## HfAl2O5 (amorphous), one H2O molecule, at one cell's lowest site, centred 0.94 Å from the nearest atom of the undisturbed glass, closest contact H to O 1.38 Å, at rest
r2SCAN+rVV10 results
remark: a learned potential made the glass; bonds of the glass change; for the intact gas, which may also react with the glass; counted from a lower form of the glass
ω_harm of the guest (highest mode, fixed host): 3400 cm^-1
2nd highest guest harmonic frequency in the frozen-host approximation: 1650 cm^-1
harmonic wavenumber ν̃ of the 3rd highest guest mode in a rigid glass matrix: 1530 cm^-1
ω_harm of the guest (4th highest mode, fixed host): 1190 cm^-1
ω_harm of the guest (5th highest mode, fixed host): 990 cm^-1
ω_harm of the guest (6th highest mode, fixed host): 920 cm^-1

## a-Si:H with C_H = 10 at.% (simulation cell: H12Si108), one Ar atom, at one cell's lowest site, centred 2.19 Å from the nearest atom of the undisturbed glass, closest contact Ar to H 2.48 Å, at rest
r2SCAN+rVV10 results
remark: a learned potential made the glass
ω_harm of the guest (highest mode, fixed host): 160 cm^-1
2nd highest guest harmonic frequency in the frozen-host approximation: 90 cm^-1
harmonic wavenumber ν̃ of the 3rd highest guest mode in a rigid glass matrix: 80 cm^-1

## amorphous Si2N2O, one Ne atom, at one cell's lowest site, centred 2.73 Å from the nearest atom of the undisturbed glass, closest contact Ne to N 2.76 Å, at rest
r2SCAN+rVV10 results
remark: a learned potential made the glass
ω_harm of the guest (highest mode, fixed host): 160 cm^-1
2nd highest guest harmonic frequency in the frozen-host approximation: 100 cm^-1
harmonic wavenumber ν̃ of the 3rd highest guest mode in a rigid glass matrix: 50 cm^-1

## amorphous SiO_x (x = 1.75) in a supercell of composition Si40O70, one H2O molecule, at one cell's bottleneck, in a ring of 8 Si and 7 O atoms, centred 2.43 Å from the nearest atom of the undisturbed glass, closest contact H to O 1.85 Å, at the transition state
r2SCAN+rVV10 results
remark: the glass is a bond-switching model
ω_harm of the guest (highest mode, fixed host): 3860 cm^-1
2nd highest guest harmonic frequency in the frozen-host approximation: 3740 cm^-1
harmonic wavenumber ν̃ of the 3rd highest guest mode in a rigid glass matrix: 1620 cm^-1
ω_harm of the guest (4th highest mode, fixed host): 430 cm^-1
ω_harm of the guest (5th highest mode, fixed host): 350 cm^-1
ω_harm of the guest (6th highest mode, fixed host): 300 cm^-1

## hydrogenated amorphous silicon nitride (SiN:H) with 20% H (modelled as Si44N62H26), one CH4 molecule, at one cell's bottleneck, in a ring of 6 Si and 6 N atoms, centred 1.58 Å from the nearest atom of the undisturbed glass, closest contact H to H 1.75 Å, at the transition state
r2SCAN+rVV10 results
remark: the glass is a bond-switching model
ω_harm of the guest (13th highest mode, fixed host): 500 cm^-1
ω_harm of the guest (14th highest mode, fixed host): 340 cm^-1

## amorphous silicon oxycarbide with 9% C and no H (modelled as Si42C10O64), one HCl molecule, at one cell's bottleneck, in a ring of 7 Si and 7 O atoms, centred 2.33 Å from the nearest atom of the undisturbed glass, closest contact H to O 2.19 Å, at the transition state
r2SCAN+rVV10 results
remark: the glass is a bond-switching model; for the intact gas, which may also react with the glass
ω_harm of the guest (highest mode, fixed host): 2920 cm^-1
2nd highest guest harmonic frequency in the frozen-host approximation: 360 cm^-1
harmonic wavenumber ν̃ of the 3rd highest guest mode in a rigid glass matrix: 280 cm^-1
ω_harm of the guest (4th highest mode, fixed host): 250 cm^-1
ω_harm of the guest (5th highest mode, fixed host): 150 cm^-1

## amorphous Si3N4, one He atom, at one cell's bottleneck, in a ring of 4 Si and 4 N atoms, centred 1.85 Å from the nearest atom of the undisturbed glass, closest contact He to N 2.02 Å, at the transition state
r2SCAN+rVV10 results
remark: a learned potential made the glass
ω_harm of the guest (highest mode, fixed host): 990 cm^-1
2nd highest guest harmonic frequency in the frozen-host approximation: 840 cm^-1

## porous low-k organosilicate glass (SiCOH) with two methyl groups per three Si atoms (simulated as Si27C18O45H54), one Cl2 molecule, at one cell's bottleneck, centred 3.03 Å from the nearest atom of the undisturbed glass, closest contact Cl to H 2.64 Å, at the transition state
r2SCAN+rVV10 results
remark: the glass is a bond-switching model; for the intact gas, which may also react with the glass; a lower path may be missing
ω_harm of the guest (highest mode, fixed host): 540 cm^-1
2nd highest guest harmonic frequency in the frozen-host approximation: 60 cm^-1
harmonic wavenumber ν̃ of the 3rd highest guest mode in a rigid glass matrix: 50 cm^-1
ω_harm of the guest (4th highest mode, fixed host): 40 cm^-1
ω_harm of the guest (5th highest mode, fixed host): 40 cm^-1

## amorphous phosphosilicate with a 1:8 phosphorus-to-silicon atom ratio (represented by Si32P4O74), one N2 molecule, at one cell's lowest site, centred 3.25 Å from the nearest atom of the undisturbed glass, closest contact N to O 3.13 Å, at rest
r2SCAN+rVV10 results
remark: the glass is a bond-switching model
ω_harm of the guest (highest mode, fixed host): 2500 cm^-1
2nd highest guest harmonic frequency in the frozen-host approximation: 90 cm^-1
harmonic wavenumber ν̃ of the 3rd highest guest mode in a rigid glass matrix: 90 cm^-1
ω_harm of the guest (4th highest mode, fixed host): 60 cm^-1
ω_harm of the guest (5th highest mode, fixed host): 40 cm^-1
ω_harm of the guest (6th highest mode, fixed host): 30 cm^-1

## borophosphosilicate glass with three B and two P to 14 Si (modelled as Si28B6P4O75), one CO molecule, at one cell's bottleneck, in a ring of 7 Si, 1 B, 2 P and 10 O atoms, centred 2.2 Å from the nearest atom of the undisturbed glass, closest contact C to O 2.55 Å, at the transition state
r2SCAN+rVV10 results
remark: the glass is a bond-switching model
ω_harm of the guest (highest mode, fixed host): 2130 cm^-1
2nd highest guest harmonic frequency in the frozen-host approximation: 320 cm^-1
harmonic wavenumber ν̃ of the 3rd highest guest mode in a rigid glass matrix: 250 cm^-1
ω_harm of the guest (4th highest mode, fixed host): 230 cm^-1
ω_harm of the guest (5th highest mode, fixed host): 190 cm^-1

## low-density amorphous SiO2, one CO2 molecule, at one cell's lowest site, centred 3.18 Å from the nearest atom of the undisturbed glass, closest contact O to O 2.97 Å, at rest
r2SCAN+rVV10 results
remark: the glass is a bond-switching model
ω_harm of the guest (highest mode, fixed host): 2410 cm^-1
2nd highest guest harmonic frequency in the frozen-host approximation: 1350 cm^-1
harmonic wavenumber ν̃ of the 3rd highest guest mode in a rigid glass matrix: 640 cm^-1
ω_harm of the guest (4th highest mode, fixed host): 640 cm^-1
ω_harm of the guest (5th highest mode, fixed host): 100 cm^-1
ω_harm of the guest (6th highest mode, fixed host): 70 cm^-1

## Sc2O3 (amorphous), one H2O molecule, at one cell's lowest site, centred 2.3 Å from the nearest atom of the undisturbed glass, closest contact H to O 1.46 Å, at rest
r2SCAN+rVV10 results
remark: a learned potential made the glass; for the intact gas, which may also react with the glass
ω_harm of the guest (highest mode, fixed host): 2920 cm^-1
2nd highest guest harmonic frequency in the frozen-host approximation: 2260 cm^-1
harmonic wavenumber ν̃ of the 3rd highest guest mode in a rigid glass matrix: 1600 cm^-1
ω_harm of the guest (4th highest mode, fixed host): 1180 cm^-1
ω_harm of the guest (5th highest mode, fixed host): 880 cm^-1
ω_harm of the guest (6th highest mode, fixed host): 800 cm^-1